Simulation summary

zinc-blende GaAs, boron–arsenic defect pair (B(Ga)–As(Ga)), charge +2, Cs symmetry, local vibrational mode: the 3rd highest of 3 / r²SCAN / Δω_harm (¹¹B→¹⁰B at defect B): 20.3 1/cm
F-terminated bixbyite In2O3(111) (3.4 F nm⁻²), reaction In* + 3 F* + 3 SiI4(g) → In vacancy + InI3(g) + 3 SiFI3(g) at a top In atom (originally bonded to 3 O and 3 F), 1.78 nm² cell / rev-vdW-DF2//r2SCAN+rVV10 (remark: r2SCAN+rVV10 missed its lab check on which materials etch) / net reaction energy per atom removed: 1.27 eV